Computed values

(001) MnSr2O3Cl surface (P4/nmm, #129), Cl termination above Sr
functional: DFT (r2SCAN)
surface energy per unit area: 0.10 J/m2

LaMg3Zn2 (C2/m), (010) surface, ending in LaMg3Zn2 over LaMg3Zn2
functional: DFT (r2SCAN)
surface energy per unit area: 0.98 J/m2